* Sr3As2O3Te3 (space group R3m): r2SCAN+rVV10 average volume per atom 24.9 A^3/atom
* AlCuY2 (space group No. 225): DFT-r2SCAN average volume per atom 22.7 A^3/atom